Calculated properties

We ran r2SCAN molecular dynamics on the Si PKA in SiO<sub>2</sub> (α-quartz structure, PKA coordinated by 4 O, 180-atom supercell, T = 0 K, recoil directed toward a bonded neighbor ~3° off that bond axis, 3° from the direction to a bonded atom and 109° from the c axis, impact parameter 0.1 Å to the O atom 1.6 Å ahead, single trajectory at a PKA energy of 29.7 eV) and found that its number of oxygen vacancies remaining is 1, its number of silicon vacancies remaining is 0.00, its number of surviving interstitials, off-site atoms and antisites is 4, its like-atom replacement count is 0.00 and its final displacement of the primary knock-on atom is 1.0 Å.